Simulation summary

ZnCu3Ca2Si4 (P-4m2)
functional: r2SCAN meta-GGA
principal component of the electric field gradient at the calcium site: 1.54 ×10²¹ V/m²
η of the EFG at Ca: 0.19
unsigned quadrupole coupling constant (QCC) of Ca: 1.52 MHz
Ca NQR frequency ν_NQR (highest line): 0.325 MHz
principal component of the electric field gradient at the zinc site: -1.87 ×10²¹ V/m²
η of the EFG at Zn: 0.00

C11H17NO2 (P21)
functional: r2SCAN+rVV10
principal component of the electric field gradient at the nitrogen site: -7.91 ×10²¹ V/m²
η of the EFG at N: 0.25
unsigned quadrupole coupling constant (QCC) of N: 3.91 MHz
N NQR frequency ν_NQR (highest line): 3.18 MHz

ScZrSnC (P-3m1)
functional: r2SCAN meta-GGA
principal component of the electric field gradient at the scandium site: 1.71 ×10²¹ V/m²
η of the EFG at Sc: 0.00
unsigned quadrupole coupling constant (QCC) of Sc: 9.10 MHz
Sc NQR frequency ν_NQR (highest line): 1.95 MHz
principal component of the electric field gradient at the zirconium site: 2.78 ×10²¹ V/m²
η of the EFG at Zr: 0.00

ZrZnSr2S5 (Cmc21)
functional: r2SCAN meta-GGA
principal component of the electric field gradient at the zinc site: 8.58 ×10²¹ V/m²
η of the EFG at Zn: 0.38
unsigned quadrupole coupling constant (QCC) of Zn: 25.3 MHz
Zn NQR frequency ν_NQR (highest line): 7.40 MHz
principal component of the electric field gradient at the zirconium site: -5.72 ×10²¹ V/m²
η of the EFG at Zr: 0.44

Au2CuPt (P4/mmm)
functional: r2SCAN meta-GGA
principal component of the electric field gradient at the copper site: 0.77 ×10²¹ V/m²
η of the EFG at Cu: 0.00
unsigned quadrupole coupling constant (QCC) of Cu: 4.11 MHz
Cu NQR frequency ν_NQR (highest line): 2.05 MHz

Tl2Ac2Ti3O10 (I4/mmm)
functional: r2SCAN+rVV10
principal component of the electric field gradient at the thallium site: 8.79 ×10²¹ V/m²
η of the EFG at Tl: 0.00
principal component of the electric field gradient at the actinium site: 2.72 ×10²¹ V/m²
η of the EFG at Ac: 0.00

Ag6TcCl12 (R-3)
functional: r2SCAN+rVV10
principal component of the electric field gradient at the silver site: -3.33 ×10²¹ V/m²
η of the EFG at Ag: 0.99
principal component of the electric field gradient at the technetium site: 0.16 ×10²¹ V/m²
η of the EFG at Tc: 0.00
unsigned quadrupole coupling constant (QCC) of Tc: 0.506 MHz
Tc NQR frequency ν_NQR (highest line): 0.084 MHz

Yb2ZnS2O14Te2 (P-1)
functional: r2SCAN meta-GGA
principal component of the electric field gradient at the zinc site: 4.56 ×10²¹ V/m²
η of the EFG at Zn: 0.92
unsigned quadrupole coupling constant (QCC) of Zn: 13.5 MHz
Zn NQR frequency ν_NQR (highest line): 3.61 MHz
principal component of the electric field gradient at the tellurium site: -48.9 ×10²¹ V/m²
η of the EFG at Te: 0.16

Pt7ScCa2As3 (I-4m2)
functional: r2SCAN meta-GGA
principal component of the electric field gradient at the calcium site: 1.02 ×10²¹ V/m²
η of the EFG at Ca: 0.76
unsigned quadrupole coupling constant (QCC) of Ca: 1.00 MHz
Ca NQR frequency ν_NQR (highest line): 0.201 MHz
principal component of the electric field gradient at the scandium site: -0.23 ×10²¹ V/m²
η of the EFG at Sc: 0.00

CdBi2F12 (P-1)
functional: r2SCAN+rVV10
principal component of the electric field gradient at the bismuth site: 11.6 ×10²¹ V/m²
η of the EFG at Bi: 0.24
unsigned quadrupole coupling constant (QCC) of Bi: 118 MHz
Bi NQR frequency ν_NQR (highest line): 19.6 MHz
principal component of the electric field gradient at the cadmium site: 2.88 ×10²¹ V/m²
η of the EFG at Cd: 0.45

NpMnTlSe3 (P21/m)
functional: r2SCAN+rVV10
principal component of the electric field gradient at the thallium site: 4.33 ×10²¹ V/m²
η of the EFG at Tl: 0.65
principal component of the electric field gradient at the manganese site: 2.09 ×10²¹ V/m²
η of the EFG at Mn: 0.81
unsigned quadrupole coupling constant (QCC) of Mn: 16.6 MHz
Mn NQR frequency ν_NQR (highest line): 4.54 MHz

FeLaB (P4/nmm)
functional: r2SCAN+rVV10
principal component of the electric field gradient at the boron site: 0.15 ×10²¹ V/m²
η of the EFG at B: 0.00
unsigned quadrupole coupling constant (QCC) of B: 0.149 MHz
B NQR frequency ν_NQR (highest line): 0.075 MHz

Cu6Y2La (P6/mmm)
functional: r2SCAN meta-GGA
principal component of the electric field gradient at the lanthanum site: 4.27 ×10²¹ V/m²
η of the EFG at La: 0.00
unsigned quadrupole coupling constant (QCC) of La: 21.3 MHz
La NQR frequency ν_NQR (highest line): 4.56 MHz
principal component of the electric field gradient at the yttrium site: -2.98 ×10²¹ V/m²
η of the EFG at Y: 0.00

ScZr3Zn6 (P21/m)
functional: r2SCAN meta-GGA
principal component of the electric field gradient at the scandium site: -1.31 ×10²¹ V/m²
η of the EFG at Sc: 0.31
unsigned quadrupole coupling constant (QCC) of Sc: 6.97 MHz
Sc NQR frequency ν_NQR (highest line): 1.48 MHz

Y2Zn15Ga2 (R-3m)
functional: r2SCAN meta-GGA
principal component of the electric field gradient at the yttrium site: 0.91 ×10²¹ V/m²
η of the EFG at Y: 0.00
principal component of the electric field gradient at the gallium site: -6.95 ×10²¹ V/m²
η of the EFG at Ga: 0.00
unsigned quadrupole coupling constant (QCC) of Ga: 28.7 MHz
Ga NQR frequency ν_NQR (highest line): 14.4 MHz

ZrNi5P (P4/mmm)
functional: r2SCAN meta-GGA
principal component of the electric field gradient at the zirconium site: 1.11 ×10²¹ V/m²
η of the EFG at Zr: 0.00
unsigned quadrupole coupling constant (QCC) of Zr: 4.73 MHz
Zr NQR frequency ν_NQR (highest line): 1.42 MHz
principal component of the electric field gradient at the phosphorus site: 3.56 ×10²¹ V/m²
η of the EFG at P: 0.00